Simulation summary

BaAuSnGe$_2$ [I4mm] by HSE06 hybrid DFT -> ΔE$_f$ -0.46 eV/atom
Heusler FeCo$_2$Ge [Fm$\bar{3}$m], uniaxial [111] strain of +1.6%, laterally clamped by r2SCAN meta-GGA (remark: without LO-TO splitting) -> highest Γ-point phonon frequency 249 cm^-1
CaLa$_2$Al$_2$ [Cmmm] by GGA-PBEsol (remark: without LO-TO splitting) -> highest Γ-point phonon frequency 338 cm^-1
Pb$_3$SnS$_2$Se$_2$ [R$\bar{3}$m] by HSE06 hybrid DFT -> theoretical E$_g$ 0.48 eV
ordered Nb$_{0.2}$Ta$_{0.8}$ [I4/mmm] by SevenNet-0 (machine-learned potential) -> ΔE$_f$ -0.01 eV/atom
RbFeSe$_2$ [C2/c] by DFT-LDA (remark: doubtful: it includes the strain energy of another functional's geometry) -> ΔE$_f$ -0.66 eV/atom
Ag2LuBiTe4 [P2/m] by HLE16 -> hole effective mass m$_h$* harmonically averaged over directions 0.270 m₀
CV2 [P-3m1], +3% uniaxial strain along [0001] by HSE12 -> lowest optical-branch frequency at the BZ center (negative for an imaginary mode) 177.0 cm^-1
Mg$_2$Rh [I4/mcm] by TPSS -> ΔE$_f$ -0.31 eV/atom
Ba$_2$Au [P$\bar{3}$m1] by HSE06 hybrid DFT -> volume per atom 51.7 Å³/atom
Na3As-type Na$_3$Sb by PET-OMAD-S (machine-learned potential) -> second-order elastic constant C$_{44}$ 8.94 GPa, ν$_{VRH}$ 0.231, v$_L$ (polycrystal) 3.652 km s⁻¹, speed of sound (shear waves, polycrystal) 2.160 km s⁻¹, θ$_D$ from elastic constants 232.1 K
WRh [Pmma] by GGA-PBEsol -> electronic density of states near the Fermi level (within about 0.2 eV) 0.700 states/eV per atom, average electron speed at the Fermi level 5.384 10⁵ m/s